At the r2SCAN+rVV10 level, the reaction Ru(tmm)(CO)3 → Ru(tmm)(CO)2* + CO* (Ru(tmm)(CO)3 = tricarbonyl(trimethylenemethane)ruthenium) at a full inhibitor layer of butyltrihydroxysilane (bound by Si(nBu)(OH)3 → SiC4H11O3* + ½ H2; 5.1 per nm²), less one molecule per cell, on bare (0001) face of ruthenium (1.57 nm² supercell) (remark: the reference layer relaxed to a lower form) shows a shorter reacting Ru–C bond distance at the saddle point of 2.41 Å, a longer of the two reacting Ru-C distances at the TS of 3.01 Å and a transition-state Ru–Ru separation at the reaction centre of 3.60 Å.
At the r2SCAN+rVV10 level, the reaction Ru(tmm)(CO)3 → Ru(tmm)(CO)2* + CO* (Ru(tmm)(CO)3 = tricarbonyl(trimethylenemethane)ruthenium) at a full inhibitor layer of aniline (bound by aniline → C6H6N* + ½ H2; 3.7 per nm²), less one molecule per cell, on bare Cu(110) (1.08 nm² cell) (remark: the inhibitors move aside, over an unknown barrier) shows a Ru–C distance of the forming or breaking bond in the activated complex of 2.70 Å, a Ru–Cu distance of the forming or breaking bond in the activated complex of 2.58 Å and a C–Cu distance of the forming or breaking bond in the activated complex of 1.83 Å.
At the r2SCAN+rVV10 level, the reaction Ru(tmm)(CO)3 → Ru(tmm)(CO)2* + CO* (Ru(tmm)(CO)3 = tricarbonyl(trimethylenemethane)ruthenium) at a full inhibitor layer of isopropanol (bound by iPrOH → C3H7O* + ½ H2; 5.0 per nm²) on TiN (100), bare (1.78 nm² supercell) shows a Ru–C distance of the forming or breaking bond in the activated complex of 3.08 Å and a C–Ti distance of the forming or breaking bond in the activated complex of 4.20 Å.